Calculated properties

With DFT (r2SCAN), we obtain for Ge-substituted Pca2₁ Hf<sub>0.75</sub>Zr<sub>0.25</sub>O<sub>2</sub>, 3.12% of cation sites (at zero stress, single quasirandom Hf<sub>23</sub>Zr<sub>8</sub>GeO<sub>64</sub> supercell without domain walls, tensor axes: 1 long axis, 3 along P (P = 0 in fluorite)) (remark: not checked against measurements) a piezoelectric coefficient e<sub>33</sub> of -1.47 C m⁻², a piezoelectric coefficient e<sub>31</sub> of -2.28 C m⁻², a piezoelectric coefficient e<sub>32</sub> of -1.63 C m⁻², a piezoelectric coefficient e<sub>15</sub> of -0.42 C m⁻² and a piezoelectric coefficient e<sub>24</sub> of 0.69 C m⁻².

With DFT (LDA), we obtain for polar o-HfO<sub>2</sub> co-doped on the cation sublattice with Ca (6.25%) and Nb (12.5%) (at zero stress, single quasirandom Hf<sub>26</sub>Nb<sub>4</sub>Ca<sub>2</sub>O<sub>64</sub> supercell without domain walls, tensor axes: 1 long axis, 3 along P (P = 0 in fluorite)) (remark: not checked against measurements; linear only in small strains) a piezoelectric coefficient e<sub>33</sub> of -1.21 C m⁻², a piezoelectric coefficient e<sub>31</sub> of -1.35 C m⁻², a piezoelectric coefficient e<sub>32</sub> of -1.37 C m⁻², a piezoelectric coefficient e<sub>15</sub> of -0.08 C m⁻² and a piezoelectric coefficient e<sub>24</sub> of 0.94 C m⁻².

With hybrid DFT (HSE06), we obtain for Pca2_1 ZrO<sub>2</sub>:Sr with 3.12% Sr on the cation sublattice and 1.56% compensating plus 3.12% uncompensated V_O on the O sublattice (at zero stress, single quasirandom Zr<sub>31</sub>SrO<sub>61</sub> supercell without domain walls, tensor axes: 1 long axis, 3 along P (P = 0 in fluorite)) (remark: not checked against measurements) a piezoelectric coefficient e<sub>33</sub> of -1.44 C m⁻², a piezoelectric coefficient e<sub>31</sub> of -1.42 C m⁻², a piezoelectric coefficient e<sub>32</sub> of -1.56 C m⁻², a piezoelectric coefficient e<sub>15</sub> of -0.23 C m⁻² and a piezoelectric coefficient e<sub>24</sub> of 0.58 C m⁻².

With r2SCAN+rVV10, we obtain for wurtzite ZnO:Zr with 4.17% cation-site substitution and 4.17% of cation sites vacant for charge compensation (zero stress, single Zn<sub>44</sub>Zr<sub>2</sub>O<sub>48</sub> SQS, monodomain state) (remark: not checked against measurements) a piezoelectric coefficient e<sub>33</sub> of 1.27 C m⁻², a piezoelectric coefficient e<sub>31</sub> of -0.62 C m⁻², a piezoelectric coefficient e<sub>15</sub> of -0.50 C m⁻² and an e31,f of -1.40 C m⁻².